With DFT (r2SCAN), we obtain for the (001) surface of Fe₆CoPd₅ in Immm, #71 (d_slab = 16.8 Å) a net magnetic moment of 1.86 μB/atom.
Calculations on WCoNi2 in I4/mmm with EAM (force field) yield a lowest optical phonon at the zone centre (negative if imaginary) of 121.7 cm⁻¹.